PET-MAD-S 1.6 (machine-learned potential) predicts that wurtzite MgTe (remark: without LO-TO splitting) has a highest Γ-point phonon frequency of 278 cm-1.